Computed values

Compound; System; Method; Remark; Lower limit of log10 of the uptake-rate ratio Cu(111)/HfO2 at 150 °C; Lower limit of log10 of the uptake-rate ratio Cu(111)/HfO2 at 250 °C; Upper bound for the uptake rate on Cu(111) relative to that on HfO2, as log10, at 150 °C; Upper bound for the uptake rate on Cu(111) relative to that on HfO2, as log10, at 250 °C
clean Cu(111) vs. amorphous HfO2 with 6.7 OH/nm²; "initial uptake of dichlorobis(cyclopentadienyl)hafnium after the inhibitor (dimethylamino)trimethylsilane (100 Pa; a full layer wherever it stays), precursor gas at 10 Pa"; transition-state theory on rev-vdW-DF2//r²SCAN+rVV10 (no better than guessing on published processes); "this method missed its lab check on sticking probabilities; first steps on ideal surfaces, not a film's selectivity; one patch of a glass that a learned potential made; the limits are for a further step that takes 1 s or no time; this approach missed its lab check on selectivity; uptake on Cu(111) may be too high; uptake on HfO2 is rough"; 13.2; 8.7; 20.2; 15.8